Relaxed structures from a DFT study of Au on Si's site in SiC (F-43m); 3C polytype

They can include metastable forms, forms that only their symmetry keeps from distorting, and reference structures, such as a clean host or a free molecule. Many lattices were held, and may come from another functional. Learned potentials proposed many of the starting structures, and made any amorphous part.

A supercell with the defect (1 Au, 108 C and 107 Si atoms, net moment 3 μB), relaxed in HSE06:
216
Lattice="0 13.0701 0 -13.0701 0 0 0 0 13.0701" pbc="T T T"
Si -8.712 0 0
Si -4.359 0 0
Au 0.001 0.001 -0.001
Si -6.535 2.179 0
Si -2.205 2.205 0.006
Si -8.702 4.368 -0.001
Si -4.368 4.368 0.001
Si 0 4.358 0
Si -10.891 6.535 0
Si -6.535 6.535 0
Si -2.179 6.535 0
Si -8.702 8.702 0.001
Si -4.368 8.702 -0.001
Si 0 8.711 0
Si -10.865 10.865 0.006
Si -6.535 10.891 0
C -7.624 1.09 1.09
C -3.273 1.092 1.092
C -9.78 3.29 1.093
C -5.449 3.27 1.091
C -1.092 3.273 1.092
C -11.98 5.446 1.09
C -3.271 5.449 1.091
C -7.619 5.451 1.091
C -9.8 7.621 1.091
C -5.451 7.619 1.091
C -1.09 7.624 1.09
C -11.978 9.797 1.092
C -7.621 9.8 1.091
C -3.29 9.78 1.093
C -9.798 11.978 1.092
C -5.446 11.98 1.09
C -11.843 1.227 1.227
C -1.226 11.844 1.226
Si -6.535 0 2.179
Si -2.205 0.006 2.205
Si -8.708 2.182 2.182
Si -4.362 2.181 2.181
Si -0.007 2.205 2.205
Si -10.888 4.362 2.182
Si -6.535 4.359 2.181
Si -2.182 4.361 2.182
Si -8.711 6.535 2.181
Si -4.359 6.535 2.181
Si 0 6.535 2.179
Si -10.889 8.708 2.181
Si -6.535 8.711 2.181
Si -2.182 8.708 2.182
Si -13.064 10.865 2.205
Si -8.709 10.889 2.182
Si -4.362 10.888 2.182
Si -10.865 13.064 2.205
C -9.78 1.093 3.29
C -5.448 1.09 3.27
C -1.092 1.092 3.273
C -11.977 3.29 3.29
C -7.621 3.271 3.271
C -3.269 3.269 3.269
C -9.799 5.449 3.271
C -5.446 5.446 3.269
C -1.091 5.449 3.27
C -11.98 7.622 3.271
C -7.624 7.624 3.269
C -3.271 7.622 3.271
C -9.801 9.801 3.269
C -5.448 9.799 3.271
C -1.093 9.78 3.29
C -11.978 11.978 3.273
C -7.621 11.979 3.27
C -3.29 11.977 3.29
Si -8.702 -0.001 4.368
Si -4.368 0.001 4.368
Si 0 0 4.359
Si -10.888 2.182 4.363
Si -6.535 2.181 4.359
Si -2.181 2.181 4.362
Si -8.712 4.358 4.359
Si -4.359 4.358 4.359
Si -0.001 4.368 4.368
Si -10.889 6.535 4.359
Si -6.535 6.535 4.358
Si -2.181 6.535 4.359
Si -8.712 8.711 4.359
Si -4.358 8.712 4.358
Si 0.001 8.702 4.368
Si -10.889 10.889 4.362
Si -6.535 10.889 4.359
Si -2.182 10.888 4.362
C -11.98 1.09 5.446
C -3.271 1.09 5.448
C -9.799 3.271 5.449
C -5.446 3.269 5.446
C -1.091 3.27 5.449
C -7.623 5.447 5.447
C -3.269 5.446 5.446
C -9.801 7.624 5.446
C -5.446 7.624 5.446
C -11.98 9.8 5.448
C -7.624 9.801 5.446
C -3.271 9.799 5.448
C -9.8 11.979 5.449
C -1.09 11.98 5.446
C -7.619 1.091 5.451
C -11.979 5.451 5.451
C -1.091 7.619 5.451
C -5.451 11.979 5.451
Si -10.891 0 6.535
Si -6.535 0 6.535
Si -2.179 0 6.535
Si -8.711 2.181 6.535
Si -4.359 2.181 6.535
Si 0 2.179 6.535
Si -10.889 4.359 6.535
Si -6.535 4.358 6.535
Si -2.181 4.359 6.535
Si -8.712 6.535 6.535
Si -4.358 6.535 6.535
Si 0 6.535 6.535
Si -10.889 8.711 6.535
Si -6.535 8.712 6.535
Si -2.181 8.711 6.535
Si -8.711 10.889 6.535
Si -4.359 10.889 6.535
Si 0 10.891 6.535
C -9.8 1.09 7.622
C -5.451 1.091 7.619
C -1.09 1.09 7.624
C -11.98 3.27 7.622
C -7.624 3.269 7.624
C -3.271 3.271 7.621
C -9.801 5.446 7.624
C -5.447 5.447 7.623
C -1.091 5.451 7.619
C -11.979 7.619 7.619
C -7.623 7.623 7.624
C -3.269 7.624 7.624
C -9.799 9.799 7.621
C -5.446 9.801 7.624
C -1.091 9.8 7.622
C -11.98 11.98 7.624
C -7.619 11.979 7.619
C -3.27 11.979 7.622
Si -8.702 0.001 8.702
Si -4.368 -0.001 8.702
Si 0 0 8.712
Si -10.889 2.181 8.709
Si -6.535 2.181 8.711
Si -2.182 2.182 8.708
Si -8.712 4.358 8.712
Si -4.359 4.358 8.712
Si 0.001 4.368 8.702
Si -10.889 6.535 8.711
Si -6.535 6.535 8.712
Si -2.181 6.535 8.711
Si -8.712 8.711 8.712
Si -4.359 8.711 8.711
Si -0.001 8.702 8.702
Si -10.888 10.888 8.708
Si -6.535 10.889 8.711
Si -2.182 10.889 8.709
C -11.978 1.092 9.798
C -7.622 1.09 9.8
C -3.29 1.093 9.78
C -9.801 3.269 9.801
C -5.449 3.271 9.799
C -1.093 3.29 9.78
C -11.98 5.448 9.8
C -7.624 5.446 9.801
C -3.271 5.449 9.799
C -9.799 7.621 9.799
C -5.446 7.624 9.801
C -1.091 7.621 9.8
C -11.977 9.78 9.78
C -7.621 9.799 9.799
C -3.269 9.801 9.801
C -9.78 11.977 9.78
C -5.449 11.979 9.8
C -1.092 11.978 9.798
Si -10.865 0.006 10.865
Si -6.535 0 10.891
Si -13.064 2.205 10.865
Si -8.709 2.181 10.889
Si -4.363 2.182 10.888
Si -10.889 4.361 10.889
Si -6.535 4.359 10.889
Si -2.182 4.362 10.888
Si -8.711 6.535 10.889
Si -4.359 6.535 10.889
Si 0 6.535 10.891
Si -10.888 8.707 10.888
Si -6.535 8.711 10.889
Si -2.182 8.708 10.889
Si -8.708 10.888 10.888
Si -4.362 10.889 10.889
Si -0.006 10.865 10.865
Si -2.205 13.064 10.865
C -1.227 1.227 11.843
C -11.843 11.843 11.843
C -9.798 1.092 11.978
C -5.446 1.09 11.98
C -11.978 3.272 11.978
C -7.622 3.27 11.98
C -3.29 3.29 11.977
C -9.8 5.448 11.98
C -1.09 5.446 11.98
C -5.451 5.451 11.979
C -11.98 7.624 11.98
C -7.619 7.619 11.979
C -3.271 7.622 11.98
C -9.78 9.78 11.977
C -5.449 9.8 11.98
C -1.092 9.797 11.978
C -7.624 11.98 11.98
C -3.273 11.978 11.978
Si -10.865 2.205 13.064
Si -2.205 10.865 13.064

A supercell with the defect (1 Au, 108 C and 107 Si atoms, net moment 1 μB), relaxed in HSE06:
216
Lattice="0 13.0701 0 -13.0701 0 0 0 0 13.0701" pbc="T T T"
Si -8.712 0 0
Si -4.359 0 0
Si -6.535 2.179 0
Si -2.204 2.205 0.007
Si -8.702 4.368 -0.001
Si -4.368 4.368 0.001
Si 0 4.358 0
Si -10.891 6.535 0
Si -6.535 6.535 0
Si -2.179 6.535 0
Si -8.702 8.702 0.001
Si 0 8.711 0
Si -10.866 10.866 0.007
Si -6.535 10.891 0
C -7.624 1.09 1.09
C -3.273 1.092 1.092
C -9.78 3.29 1.093
C -5.449 3.27 1.091
C -1.092 3.273 1.092
C -11.98 5.446 1.09
C -3.271 5.449 1.091
C -7.619 5.451 1.091
C -9.8 7.621 1.091
C -5.451 7.619 1.091
C -1.09 7.624 1.09
C -11.978 9.797 1.092
C -7.621 9.8 1.091
C -3.29 9.78 1.093
C -9.797 11.978 1.092
C -5.446 11.98 1.09
C -11.846 1.224 1.227
C -1.228 11.842 1.229
Si -6.535 0 2.179
Si -2.205 0.007 2.205
Si -8.708 2.182 2.182
Si -4.362 2.181 2.182
Si -0.007 2.205 2.205
Si -10.888 4.362 2.182
Si -6.535 4.359 2.181
Si -2.182 4.362 2.182
Si -8.711 6.535 2.181
Si -4.359 6.535 2.181
Si 0 6.535 2.179
Si -10.889 8.708 2.182
Si -6.535 8.711 2.181
Si -2.182 8.708 2.182
Si -13.063 10.865 2.205
Si -8.708 10.888 2.182
Si -4.363 10.888 2.182
Si -10.866 13.063 2.205
C -9.781 1.093 3.29
C -5.449 1.091 3.271
C -1.092 1.092 3.273
C -11.977 3.29 3.29
C -7.621 3.271 3.271
C -3.269 3.269 3.269
C -9.799 5.449 3.271
C -5.446 5.446 3.269
C -1.091 5.449 3.271
C -11.979 7.622 3.271
C -7.624 7.624 3.269
C -3.271 7.622 3.271
C -9.801 9.801 3.269
C -5.448 9.799 3.271
C -1.093 9.78 3.29
C -11.978 11.978 3.273
C -7.621 11.979 3.27
C -3.29 11.977 3.29
Si -4.368 0.001 4.368
Si 0 0 4.359
Si -10.888 2.182 4.363
Si -6.535 2.181 4.359
Si -2.182 2.181 4.362
Si -8.712 4.358 4.359
Si -4.359 4.359 4.359
Si -0.001 4.368 4.368
Si -10.889 6.535 4.359
Si -6.535 6.535 4.358
Si -2.181 6.535 4.359
Si -13.069 8.702 4.368
Si -8.712 8.711 4.359
Si -4.359 8.712 4.358
Si -10.889 10.888 4.362
Si -6.535 10.889 4.359
Si -2.182 10.888 4.363
Si -8.702 13.069 4.368
C -11.98 1.09 5.446
C -3.271 1.091 5.449
C -9.799 3.271 5.449
C -5.446 3.269 5.446
C -1.091 3.27 5.449
C -7.624 5.446 5.447
C -3.269 5.446 5.446
C -9.801 7.624 5.446
C -5.447 7.624 5.446
C -11.979 9.799 5.449
C -7.624 9.801 5.446
C -3.271 9.799 5.448
C -9.8 11.979 5.449
C -1.09 11.98 5.446
C -7.619 1.091 5.451
C -11.979 5.451 5.451
C -1.091 7.619 5.451
C -5.451 11.979 5.451
Si -10.891 0 6.535
Si -6.535 0 6.535
Si -2.179 0 6.535
Si -8.711 2.181 6.535
Si -4.359 2.181 6.535
Si 0 2.179 6.535
Si -10.889 4.359 6.535
Si -6.535 4.358 6.535
Si -2.181 4.359 6.535
Si -8.712 6.535 6.535
Si -4.359 6.535 6.535
Si 0 6.535 6.535
Si -10.889 8.711 6.535
Si -6.535 8.712 6.535
Si -2.181 8.711 6.535
Si -8.711 10.889 6.535
Si -4.359 10.889 6.535
Si 0 10.891 6.535
C -9.8 1.091 7.622
C -5.451 1.091 7.619
C -1.09 1.09 7.624
C -11.979 3.27 7.622
C -7.624 3.269 7.624
C -3.271 3.271 7.621
C -9.801 5.446 7.624
C -5.447 5.447 7.624
C -1.091 5.451 7.619
C -11.979 7.619 7.619
C -7.624 7.623 7.624
C -3.269 7.624 7.624
C -9.799 9.799 7.621
C -5.446 9.801 7.624
C -1.091 9.8 7.621
C -11.98 11.98 7.624
C -7.619 11.979 7.619
C -3.271 11.979 7.621
Si -8.702 0.001 8.702
Si 0 0 8.712
Si -10.89 2.18 8.709
Si -6.535 2.181 8.712
Si -2.182 2.182 8.708
Si -8.712 4.358 8.712
Si -4.359 4.358 8.712
Si 0.001 4.368 8.702
Si -10.889 6.535 8.712
Si -6.535 6.535 8.712
Si -2.181 6.535 8.711
Si -8.712 8.711 8.712
Si -4.359 8.711 8.712
Si -0.001 8.702 8.702
Si -10.888 10.888 8.708
Si -6.535 10.889 8.711
Si -2.182 10.888 8.708
Si -4.368 13.069 8.702
C -11.979 1.091 9.798
C -7.622 1.091 9.8
C -3.29 1.093 9.78
C -9.801 3.269 9.801
C -5.449 3.271 9.799
C -1.093 3.291 9.779
C -11.98 5.448 9.8
C -7.624 5.446 9.801
C -3.271 5.449 9.799
C -9.799 7.621 9.799
C -5.446 7.624 9.801
C -1.091 7.621 9.8
C -11.977 9.78 9.78
C -7.621 9.799 9.799
C -3.269 9.801 9.801
C -9.78 11.978 9.78
C -5.449 11.979 9.8
C -1.092 11.978 9.797
Si -10.867 0.004 10.866
Si -6.535 0 10.891
Si -13.066 2.204 10.866
Si -8.71 2.18 10.89
Si -4.363 2.182 10.888
Si -10.89 4.361 10.89
Si -6.535 4.359 10.889
Si -2.182 4.362 10.888
Si -8.711 6.535 10.889
Si -4.359 6.535 10.889
Si 0 6.535 10.891
Si -10.888 8.707 10.888
Si -6.535 8.711 10.889
Si -2.182 8.708 10.889
Si -8.708 10.888 10.888
Si -4.362 10.888 10.889
Si -0.007 10.866 10.865
Si -2.204 13.063 10.865
C -1.227 1.224 11.846
C -11.846 11.843 11.846
C -9.798 1.091 11.979
C -5.446 1.09 11.98
C -11.979 3.272 11.979
C -7.622 3.27 11.98
C -3.29 3.29 11.977
C -9.8 5.448 11.98
C -1.09 5.446 11.98
C -5.451 5.451 11.979
C -11.98 7.624 11.98
C -7.619 7.619 11.979
C -3.271 7.622 11.98
C -9.78 9.78 11.977
C -5.448 9.8 11.98
C -1.092 9.797 11.978
C -7.624 11.98 11.98
C -3.273 11.978 11.978
Au -13.058 0.013 13.057
Si -10.867 2.203 13.066
Si -4.368 8.702 13.069
Si -2.205 10.865 13.063
